Ag$_{2}$HgGeTe$_{2}$S$_{2}$ (C2) by PBEsol => enthalpy of mixing ΔH$_{mix}$ from the I$\bar{4}$ end members Ag$_{2}$HgGeTe$_{4}$ and Ag$_{2}$HgGeS$_{4}$ 28.54 meV per atom